| Formula | Space group | Method | Result |
|---|---|---|---|
| hexagonal CaFe4V2O12 | P63/mmc | r2SCAN+U | modulus of rigidity 50 GPa; tensile modulus 134 GPa |
| Cs2AgSb | Cmcm | derived from r2SCAN and from the RPA on the volume (on r2SCAN's orbitals) | relative shrinkage in the random-phase approximation (RPA) 4.0 % |